DFT-LDA gives Cu3Ti2 in P4/nmm (strained +3.38% in shear between [100] and [001]) an electronic density of states near the Fermi level (within about 0.2 eV) of 0.618 states/eV per atom and a max. atomic spin moment m_s of 0.001 Bohr magnetons.
OFR2 gives Sc2Y6CN in P4/mmm an electronic density of states near the Fermi level (within about 0.2 eV) of 1.456 states/eV per atom.
PBEsol+SOC predicts that infinite-layer CuSrO2 (under uniaxial strain of +0.75% in the [001] direction) has an electronic density of states near the Fermi level (within about 0.2 eV) of 0.181 states/eV per atom and an avg. Fermi velocity v_F of 6.676 10⁵ m/s.
AM05 predicts that In2WBr6 in Fm-3m has an electronic density of states near the Fermi level (within about 0.2 eV) of 1.070 states/eV per atom.
rev-vdW-DF2 predicts that InAlPt in P4/nmm has an electronic density of states near the Fermi level (within about 0.2 eV) of 0.383 states/eV per atom.
HSE06 hybrid DFT predicts that InPt4Ce in F-43m ((001)-plane biaxial strain: +1%) has an electronic density of states near the Fermi level (within about 0.2 eV) of 0.548 states/eV per atom, a strain energy E_s of 2.715 meV atom⁻¹ and a mean in-plane stress σ_∥ (positive = tensile) of 2.294 GPa.
TPSS gives Zn4CsAs3 in P4/mmm an electronic density of states near the Fermi level (within about 0.2 eV) of 0.066 states/eV per atom.
TPSS predicts that NbTi2AlN4 in R3m has an electronic density of states near the Fermi level (within about 0.2 eV) of 0.288 states/eV per atom.
r2SCAN meta-GGA predicts that Ru5MnSi4 in P4/mmm (remark: not the ground state) has an electronic density of states near the Fermi level (within about 0.2 eV) of 0.333 states/eV per atom, a G_Hill of 103.3 GPa, a Young's modulus (Voigt–Reuss–Hill average) of 272.5 GPa, a c11 of 484.4 GPa, a c12 of 153.9 GPa and a c13 of 139.1 GPa.
WC predicts that Nb2Mn3Co in R-3m has an electronic density of states near the Fermi level (within about 0.2 eV) of 1.089 states/eV per atom.
DFT (PBEsol) gives Au6InSb in Pmm2 (+3% uniaxial strain along [100]) (remark: doubtful: the k-mesh, or the interpolation on it, may be too coarse) an electronic density of states near the Fermi level (within about 0.2 eV) of 0.298 states/eV per atom.
r2SCAN meta-GGA predicts that Bi2PbSr in P4/mmm (cell parameters taken from SrGaBi2) has an electronic density of states near the Fermi level (within about 0.2 eV) of 0.575 states/eV per atom and an avg. Fermi velocity v_F of 7.472 10⁵ m/s.